r2SCAN gives TiN (Fm-3m) (in shear on (110) along [001], other stresses relaxed) a strain energy at 1.4% shear strain of 1.1 meV atom⁻¹, a strain energy at 3.5% shear strain of 6.6 meV atom⁻¹, a strain energy at 7% shear strain of 26.3 meV atom⁻¹, a strain energy at 10.5% shear strain of 59.0 meV atom⁻¹, a strain energy at 14% shear strain of 105.1 meV atom⁻¹ and a strain energy at 17.5% shear strain of 165.1 meV atom⁻¹.

r2SCAN gives Al2O3 (R-3c) (corundum-type structure, in compression along [2-1-10], other stresses relaxed) an E_strain at 12% compressive strain of 168.2 meV atom⁻¹, an E_strain at 13% compressive strain of 194.5 meV atom⁻¹ and an E_strain at 14% compressive strain of 219.1 meV atom⁻¹.

r2SCAN predicts that an ordered alloy with Ga substituting for 1 of 6 Al atoms in AlN (P63mc) (wurtzite structure, neutral Al5GaN6 cell of symmetry P31m, in shear on (10-10) along [-12-10], other stresses relaxed) has a strain energy at 1.4% shear strain of 0.9 meV atom⁻¹, a strain energy at 3.5% shear strain of 5.3 meV atom⁻¹, a strain energy at 7% shear strain of 21.0 meV atom⁻¹, a strain energy at 10.5% shear strain of 46.2 meV atom⁻¹, a strain energy at 14% shear strain of 79.7 meV atom⁻¹ and a strain energy at 17.5% shear strain of 119.9 meV atom⁻¹.

r2SCAN predicts that SiO2 (P3121) (α-quartz structure, in tension along [10-10], other stresses relaxed) (remark: past the peak, where the crystal may have given way) has an energy relative to the unstrained structure at 45% tensile strain of 970.9 meV atom⁻¹.

r2SCAN predicts that C (Fd-3m) (in shear on (111) along [11-2], other stresses relaxed) has a strain energy at 1.4% shear strain of 1.8 meV atom⁻¹, a strain energy at 3.5% shear strain of 11.1 meV atom⁻¹, a strain energy at 7% shear strain of 43.4 meV atom⁻¹, a strain energy at 10.5% shear strain of 95.2 meV atom⁻¹, a strain energy at 14% shear strain of 164.7 meV atom⁻¹ and a strain energy at 17.5% shear strain of 249.6 meV atom⁻¹.

r2SCAN predicts that CdTe (F-43m) (in shear on (111) along [11-2], other stresses relaxed) has a strain energy at 21% shear strain of 39.7 meV atom⁻¹, a strain energy at 24.5% shear strain of 51.7 meV atom⁻¹, a strain energy at 28% shear strain of 64.4 meV atom⁻¹, a strain energy at 31.5% shear strain of 78.0 meV atom⁻¹, a strain energy at 35% shear strain of 92.1 meV atom⁻¹ and a strain energy at 38.5% shear strain of 106.8 meV atom⁻¹.

r2SCAN predicts that SrTiO3 (Pm-3m) (cubic perovskite structure, in tension along [100], other stresses relaxed) (remark: in r2SCAN the structure is unstable, or nearly so, even before it's strained) has an energy relative to the unstrained structure at 30% tensile strain of 407.1 meV atom⁻¹.

r2SCAN gives Ta (Im-3m) (in hydrostatic tension) a stored elastic energy at 0.8% mean normal strain of 6.4 meV atom⁻¹, a stored elastic energy at 2% mean normal strain of 38.9 meV atom⁻¹, a stored elastic energy at 4% mean normal strain of 148.2 meV atom⁻¹ and a stored elastic energy at 6% mean normal strain of 317.0 meV atom⁻¹.